Simulation summary

| Crystal | System | Theory | Remark | Result |
|---|---|---|---|---|
| SiMe4 adsorbed on bare Ti(0001) | molecular adsorption, coverage 0.84 nm⁻² | rev-vdW-DF2 | the program warned about an electronic state | length of the shortest adsorbate-to-surface C-Ti bond 2.28 angstrom |
| CH2CHCH adsorbed on TiN(100) exposing both N and Ti atoms | - | rev-vdW-DF2 | - | d(C_ads–Ti_surf), shortest 2.12 angstrom; longest carbon-hydrogen bond length in the adsorbate 1.11 angstrom; longest C-C bond length in the adsorbate 1.50 angstrom |